According to r2SCAN, neutral Va_Nb in Ca2NbN3 [C2/c] (Nb-rich) has a defect formation enthalpy ΔHf of 8.69 eV.